Relaxed structures from a DFT study of an ordered monolayer of the phosphonic acid C4H11O3P (R-PO(OH)2 → RPO3H* + ½ H2, R = butyl) on bare Re(0001)

They can include metastable forms, forms that only their symmetry keeps from distorting, and reference structures, such as a clean host or a free molecule. Many lattices were held, and may come from another functional. Learned potentials proposed many of the starting structures, and made any amorphous part.

A slab (4 C, 10 H, 3 O, 1 P and 12 Re atoms), relaxed in rev-vdW-DF2 with the first 6 atoms held:
30
Lattice="0 4.7658 0 -4.1273 -2.3829 0 0 0 36" pbc="T T F"
Re -1.376 -0.794 1
Re -2.752 1.589 1
Re 0 1.589 1
Re -2.752 -1.589 3.226
Re -1.376 0.794 3.226
Re 0 3.177 3.226
Re -1.389 -0.782 5.537
Re -2.761 1.599 5.534
Re -0.012 1.594 5.537
Re -0.005 3.18 7.621
Re -2.758 -1.585 7.65
Re -1.389 0.805 7.667
O -1.279 0.836 9.857
O -2.808 3.064 9.868
O -0.14 3.334 10.033
H -1.108 3.027 10.096
P -0.021 0.157 10.379
C -0.005 0.299 12.178
H -2.151 0.143 12.347
H -4.011 -1.002 12.365
H -3.221 2.188 12.556
H -1.289 3.441 12.816
C -1.257 -0.222 12.884
C -1.307 0.213 14.352
H -1.276 1.318 14.394
H -3.463 0.065 14.617
H -0.396 -0.134 14.869
H -2.571 -1.388 15.118
C -2.537 -0.287 15.1
H -2.547 0.065 16.143

A slab (4 C, 10 H, 3 O, 1 P and 12 Re atoms), relaxed in rev-vdW-DF2 with the first 6 atoms held:
30
Lattice="0 4.7658 0 -4.1273 -2.3829 0 0 0 36" pbc="T T F"
Re -1.376 -0.794 1
Re -2.752 1.589 1
Re 0 1.589 1
Re -2.752 -1.589 3.226
Re -1.376 0.794 3.226
Re 0 3.177 3.226
Re -1.386 -0.786 5.536
Re -2.765 1.592 5.533
Re -0.017 1.595 5.537
Re -2.756 -1.585 7.62
Re -1.389 0.801 7.666
Re -0.005 3.184 7.653
O -1.352 0.697 9.859
O -4.051 0.907 9.895
O -2.934 -1.544 9.978
H -3.128 -0.552 10.073
P -0.125 -0.041 10.373
C -0.164 0.019 12.176
H -0.271 1.09 12.427
H -1.1 -0.472 12.497
H -2.157 2.215 12.459
H -3.048 0.718 12.74
C -3.085 1.812 12.903
C -3.135 2.124 14.4
H -3.169 -1.544 14.529
H -4.086 1.745 14.817
H -1.006 1.938 14.825
H -1.937 0.457 15.13
C -1.969 1.556 15.199
H -2.043 1.821 16.265

A slab (4 C, 10 H, 3 O, 1 P and 12 Re atoms), relaxed in rev-vdW-DF2 with the first 6 atoms held:
30
Lattice="0 4.7658 0 -4.1273 -2.3829 0 0 0 36" pbc="T T F"
Re -1.376 -0.794 1
Re -2.752 1.589 1
Re 0 1.589 1
Re -2.752 -1.589 3.226
Re -1.376 0.794 3.226
Re 0 3.177 3.226
Re -1.386 -0.783 5.533
Re -2.762 1.594 5.55
Re -0.014 1.599 5.523
Re -2.764 -1.576 7.624
Re -1.382 0.801 7.665
Re -0.01 3.19 7.652
O -1.489 0.78 9.856
O -4.087 0.94 9.883
O -2.627 3.049 10.014
H -1.663 3.364 10.093
P -2.744 1.463 10.382
C -2.699 1.367 12.197
H -3.869 -0.451 12.279
H -1.702 0.962 12.435
H -2.733 2.39 12.609
C -3.778 0.495 12.842
H -0.633 3.378 12.753
C -3.454 0.215 14.312
H -2.475 -0.296 14.364
H -0.51 0.785 14.547
H -3.319 1.174 14.844
C -0.372 1.762 15.037
H -1.351 2.268 15.046
H -0.082 1.574 16.083

A slab (8 C, 20 H, 6 O, 2 P and 28 Re atoms), relaxed in rev-vdW-DF2 with the first 14 atoms held:
64
Lattice="-6.8788 -7.1486 0 4.1273 -2.3829 0 0 0 36" pbc="T T F"
Re -2.752 -7.943 1
Re -4.127 -5.56 1
Re -1.376 -5.56 1
Re -2.752 -3.177 1
Re 0 -3.177 1
Re 2.751 -3.177 1
Re 1.376 -0.794 1
Re -5.503 -6.354 3.226
Re -2.751 -6.354 3.226
Re 0 -6.354 3.226
Re -1.376 -3.971 3.226
Re 1.376 -3.971 3.226
Re 0 -1.589 3.226
Re 2.752 -1.589 3.226
Re -2.766 -7.95 5.518
Re -4.156 -5.56 5.524
Re -1.384 -5.555 5.528
Re -0.02 -3.172 5.536
Re 2.73 -3.178 5.54
Re -2.769 -3.173 5.553
Re 1.351 -0.789 5.564
Re -4.123 -8.735 7.627
Re -2.767 -6.359 7.583
Re -0.03 -6.355 7.638
Re -1.412 -3.98 7.65
Re -5.496 -6.344 7.687
Re 1.36 -3.966 7.66
Re -0.012 -1.595 7.676
O -5.311 -6.484 9.86
O -1.638 -4.079 9.918
O 1.455 -4.051 9.924
O 2.616 -1.662 9.936
O 0.068 -1.489 9.91
O -0.029 -6.121 10.015
H -0.751 -5.404 10.101
H 2.424 -2.651 10.065
P -5.557 -7.899 10.364
P -2.711 -3.111 10.422
H -3.276 -7.506 12.004
C -5.413 -7.877 12.162
C -2.723 -3.159 12.227
H -0.581 -2.908 12.411
H -4.232 -6.091 12.452
H -2.798 -4.228 12.494
H 1.452 -1.782 12.497
H -6.31 -7.393 12.585
C -4.129 -7.177 12.629
H 0.47 -5.06 12.57
H 2.626 -3.816 12.697
C -1.498 -2.522 12.892
H -1.68 -7.033 13.929
C -3.815 -7.455 14.1
H -3.721 -8.548 14.245
C -1.458 -2.789 14.399
H -2.652 -5.667 14.527
C -2.537 -6.762 14.57
H -1.434 -3.881 14.565
H -4.666 -7.138 14.731
H 0.688 -2.519 14.696
H 1.727 -4.816 14.858
H -0.269 -1.052 14.99
C -0.265 -2.148 15.106
H -2.284 -7.029 15.608
H -0.274 -2.369 16.184

A slab (8 C, 20 H, 6 O, 2 P and 28 Re atoms), relaxed in rev-vdW-DF2 with the first 14 atoms held:
64
Lattice="-6.8788 2.3829 0 -5.503 -4.7658 0 0 0 36" pbc="T T F"
Re -8.255 -3.177 1
Re -5.503 -3.177 1
Re -9.63 -0.794 1
Re -6.879 -0.794 1
Re -4.127 -0.794 1
Re -1.376 -0.794 1
Re -5.503 1.589 1
Re -6.879 -3.972 3.226
Re -11.006 -1.589 3.226
Re -8.255 -1.589 3.226
Re -5.503 -1.589 3.226
Re -2.752 -1.589 3.226
Re -6.879 0.794 3.226
Re -4.127 0.794 3.226
Re -8.249 -3.187 5.509
Re -9.634 -0.793 5.529
Re -6.866 -0.797 5.528
Re -1.372 -0.798 5.539
Re -5.502 1.59 5.544
Re -5.495 -3.183 5.557
Re -4.128 -0.805 5.557
Re -6.873 -3.951 7.647
Re -8.252 -1.589 7.586
Re -6.896 0.784 7.641
Re -4.101 0.801 7.619
Re -10.987 -1.617 7.682
Re -5.511 -1.573 7.686
Re -2.754 -1.605 7.661
O -6.786 -3.846 9.776
O -2.853 -1.503 9.894
O -5.43 -1.434 9.907
O -4.028 0.742 9.939
O -11.066 -1.902 9.999
O -7.176 0.973 10.148
H -4.715 1.473 10.145
H -8.18 0.77 10.155
P -5.634 -4.58 10.433
P -4.132 -0.817 10.394
H -7.782 -3.374 12.06
H -6.462 -2.241 12.064
C -5.837 -4.315 12.22
C -4.056 -0.813 12.205
C -6.81 -3.173 12.54
H -4.276 -1.847 12.522
H -3.005 -0.618 12.477
H -6.025 0.017 12.571
H -4.72 1.211 12.569
H -4.84 -4.121 12.653
H -0.687 -0.494 12.67
C -4.984 0.189 12.9
H -8.976 -2.082 13.916
H -7.652 -0.905 13.931
C -6.996 -2.979 14.044
C -7.99 -1.863 14.358
C -4.888 0.111 14.427
H -7.337 -3.929 14.498
H -6.02 -2.766 14.517
H -3.837 0.257 14.728
H -5.154 -0.909 14.754
H -11 -2.606 14.89
H -6.834 0.99 14.907
C -5.769 1.126 15.156
H -8.128 -1.721 15.442
H -5.669 1.026 16.247

A slab (8 C, 20 H, 6 O, 2 P and 28 Re atoms), relaxed in rev-vdW-DF2 with the first 14 atoms held:
64
Lattice="-6.8788 -7.1486 0 4.1273 -2.3829 0 0 0 36" pbc="T T F"
Re -2.752 -7.943 1
Re -4.127 -5.56 1
Re -1.376 -5.56 1
Re -2.752 -3.177 1
Re 0 -3.177 1
Re 2.751 -3.177 1
Re 1.376 -0.794 1
Re -5.503 -6.354 3.226
Re -2.751 -6.354 3.226
Re 0 -6.354 3.226
Re -1.376 -3.971 3.226
Re 1.376 -3.971 3.226
Re 0 -1.589 3.226
Re 2.752 -1.589 3.226
Re -4.15 -5.561 5.531
Re -1.395 -5.555 5.531
Re -0.018 -3.185 5.526
Re 2.721 -3.17 5.535
Re 1.364 -0.791 5.523
Re -2.776 -7.948 5.557
Re -2.767 -3.169 5.561
Re -2.771 -6.352 7.627
Re -0.02 -6.352 7.628
Re -0.008 -1.592 7.585
Re -5.519 -6.353 7.651
Re -1.392 -3.971 7.659
Re 1.37 -3.96 7.688
Re 2.73 -1.603 7.685
O -5.541 -6.194 9.87
O -1.545 -4.028 9.903
O 1.507 -4.04 9.883
O 2.87 -1.682 9.883
O -2.935 -6.518 10.042
H -3.919 -6.251 10.106
O 0.04 -6.127 10.059
H -0.682 -5.406 10.114
P -2.778 -8.107 10.391
P -2.634 -3.078 10.411
H 0.951 -0.652 12.022
C -2.672 -8.196 12.187
C -2.549 -3.057 12.216
H -1.8 -5.083 12.395
H -1.794 -7.586 12.468
H -1.611 -2.527 12.457
H -3.558 -7.714 12.633
H 0.75 -4.807 12.587
H 3.402 -3.012 12.573
C -6.635 -7.258 12.679
H -3.533 -4.936 12.691
C -2.561 -4.441 12.877
H 1.62 -2.163 13.952
C -6.145 -7.325 14.126
H -5.194 -6.767 14.202
C -2.288 -4.366 14.381
H -1.323 -3.852 14.541
H -1.47 -6.377 14.608
H -0.019 -2.154 14.641
C 0.938 -1.608 14.618
H -2.73 -9.181 14.788
H -3.055 -3.731 14.863
H -3.207 -6.263 14.968
C -2.244 -5.734 15.061
H 1.359 -1.635 15.635
H -2.016 -5.643 16.134

A slab (4 C, 10 H, 3 O, 1 P and 16 Re atoms), relaxed in rev-vdW-DF2 with the first 8 atoms held:
34
Lattice="-2.7515 -4.7658 0 4.1273 -2.3829 0 0 0 36" pbc="T T F"
Re 1.376 -5.56 1
Re 0 -3.177 1
Re 2.751 -3.177 1
Re 1.376 -0.794 1
Re -1.376 -3.971 3.226
Re 1.376 -3.971 3.226
Re 0 -1.589 3.226
Re 2.752 -1.589 3.226
Re -1.398 -5.547 5.524
Re 1.369 -5.542 5.527
Re -0.016 -3.161 5.545
Re 2.738 -3.18 5.541
Re -1.387 -3.966 7.643
Re 2.729 -1.588 7.583
Re 1.349 -3.98 7.652
Re -0.003 -1.559 7.685
O 1.366 -4.17 9.887
O -0.17 -1.441 9.874
O -1.206 -3.781 10.098
H -0.219 -4.041 10.15
P 2.75 -4.579 10.415
H 1.815 -2.396 11.916
C 2.693 -4.364 12.204
H 3.537 -2.373 12.29
H 1.811 -4.92 12.569
C 2.585 -2.869 12.555
H -0.54 -2.441 12.66
H -1.391 -5.421 13.699
C 2.245 -2.623 14.026
H 0.313 -5.374 14.2
H 1.299 -3.142 14.27
C -0.642 -5.901 14.352
H 3.018 -3.08 14.67
H -0.947 -5.739 15.397

A slab (4 C, 10 H, 3 O, 1 P and 16 Re atoms), relaxed in rev-vdW-DF2 with the first 8 atoms held:
34
Lattice="2.7515 4.7658 0 -5.503 0 0 0 0 36" pbc="T T F"
Re -2.751 1.589 1
Re 0 1.589 1
Re -1.376 3.971 1
Re 1.376 3.971 1
Re -4.127 0.794 3.226
Re -1.376 0.794 3.226
Re -2.751 3.177 3.226
Re 0 3.177 3.226
Re -2.748 1.592 5.548
Re -0.004 1.579 5.532
Re -1.386 3.975 5.526
Re 1.386 3.978 5.533
Re -4.123 0.779 7.63
Re -0.003 3.178 7.58
Re -1.376 0.804 7.674
Re -2.771 3.181 7.672
O -1.435 0.939 9.937
O -2.906 3.1 9.883
O -3.962 0.723 9.997
H -4.89 0.976 10.248
P -2.685 1.688 10.4
C -2.694 1.722 12.206
H -0.695 2.568 12.322
H -2.464 0.699 12.55
H -3.718 1.964 12.546
H -1.996 3.752 12.461
C -1.692 2.737 12.773
C -1.583 2.66 14.298
H 0.374 3.615 14.461
H -1.237 1.65 14.588
H -0.998 4.733 14.64
H -2.589 2.776 14.741
C -0.644 3.717 14.878
H -0.566 3.637 15.972

A slab (4 C, 10 H, 3 O, 1 P and 16 Re atoms), relaxed in rev-vdW-DF2 with the first 8 atoms held:
34
Lattice="-2.7515 -4.7658 0 4.1273 -2.3829 0 0 0 36" pbc="T T F"
Re 1.376 -5.56 1
Re 0 -3.177 1
Re 2.751 -3.177 1
Re 1.376 -0.794 1
Re -1.376 -3.971 3.226
Re 1.376 -3.971 3.226
Re 0 -1.589 3.226
Re 2.752 -1.589 3.226
Re -1.397 -5.546 5.523
Re 1.372 -5.549 5.542
Re -0.022 -3.171 5.546
Re 2.731 -3.181 5.526
Re -0.012 -6.334 7.583
Re 1.369 -3.947 7.649
Re -0.012 -1.583 7.64
Re -1.406 -3.984 7.692
O -1.591 -3.88 9.908
O 1.554 -3.847 9.893
O -0.058 -1.817 10.012
H 0.66 -2.541 10.093
P 2.616 -4.829 10.408
C 2.558 -4.776 12.21
H 2.159 -2.641 12.249
H 1.555 -5.142 12.494
H -0.281 -0.682 12.545
H -0.836 -3.122 12.602
C 2.808 -3.369 12.773
H -0.609 -5.903 14.302
C 2.548 -3.279 14.278
H 1.508 -3.596 14.485
H 1.073 -6.327 14.699
C 2.776 -1.873 14.828
H -0.929 -1.616 14.809
H 2.54 -1.811 15.901
